Crystal; Space group; Theory; Formation energy per atom [eV per atom]
YNiNbO5; P1; r²SCAN+U; -2.92
Ca4N2ClF; R-3m; r2SCAN; -2.04
Zn3MoO6; R3; r2SCAN; -1.78
Ta3Mo3C; P4/nmm; r2SCAN; -0.34
CsNdTe4; P4/nbm; r²SCAN+rVV10; -1.17
Ta3V; Cmmm; r2SCAN; -0.02
MgZr2SnO6; Pc; r²SCAN+rVV10; -3.11
ZrTiMoMn3; P63mc; r2SCAN; -0.09
ZrSnS3; Pnma; r2SCAN; -1.29
HfSbSiSe6; P-1; HSE06+D3; -0.72
AuAlWO6; C2/m; r2SCAN; -1.98
CuFeCrO3; P-3; r²SCAN+U; -1.61
YAu4P2F; Pmmn; r²SCAN+rVV10; -0.87
Ga3Se4; P-3m1; r²SCAN+rVV10; -0.63
TaOsIr; Imm2; r2SCAN; -0.21
Th3Mo2Os5; P-6m2; r2SCAN; -0.17